Simulation summary

CuHg2InS4 (space group Pmn21) by HSE06 hybrid DFT → calculated least direct gap 0.75 eV, calculated band gap with spin-orbit coupling 0.74 eV
LiInS2 (space group Pna21) by r2SCAN meta-GGA → calculated least direct gap 2.76 eV; vs lab value: band gap = 3.57 eV (298 K)
Mg9Si5 (space group P63/m) by HSE06 hybrid DFT → calculated least direct gap 0.46 eV
Ag2CdZn3Ga2S8 (space group P1) by HSE06 hybrid DFT → calculated least direct gap 2.67 eV, calculated band gap with spin-orbit coupling 2.66 eV